DFT results

Compound	Symmetry	Method	Remark	Magnetic moment [μB/atom]
Ti<sub>6</sub>GaSb	Amm2	DFT-r2SCAN	-	0.00
Cs<sub>2</sub>AgYBr<sub>6</sub>	I4/m	DFT-HSE06	-	0.00
CuPt-ordered GaAlAs2	R3m	r2SCAN+rVV10	-	0.00
Co<sub>2</sub>Te<sub>3</sub>O<sub>8</sub>	C2/c	r2SCAN+U	-	0.00
Mg<sub>2</sub>ZnAs<sub>2</sub>	P3m1	r2SCAN+rVV10	-	0.00
Sb<sub>4</sub>AsTe<sub>7</sub>	P-3m1	rev-vdW-DF2	-	0.00
MoCr<sub>2</sub>B<sub>4</sub>	Immm	DFT-r2SCAN	-	0.00
HfMoN	P-62m	DFT-r2SCAN	-	0.00
Rb2KFeF6	Fm-3m	r2SCAN+U	the magnetic order is undecided	0.50
CaY2Te4	C2/m	DFT-HSE06	-	0.00
Ti<sub>2</sub>HgN	P6<sub>3</sub>/mmc	DFT-r2SCAN	-	0.00
Mg3V2O8	Cmce	DFT-r2SCAN	-	0.00